Pb4Ba5Ra3 (P-3m1, no. 164) was studied in r2SCAN+rVV10, where its shear modulus equals 16 GPa and its Young's modulus equals 38 GPa.
BiNa2O3 (C2, no. 5) was studied in DFT-r2SCAN, where its shear modulus equals 38 GPa and its Young's modulus equals 95 GPa.
Pt3Rb2S4 (Fmmm, no. 69) was studied in r2SCAN+rVV10, where its shear modulus equals 12 GPa and its Young's modulus equals 32 GPa.
PtAl2I2 (P-3m1) was studied in r2SCAN+rVV10, where its shear modulus equals 11.8 GPa and its Young's modulus equals 31.6 GPa.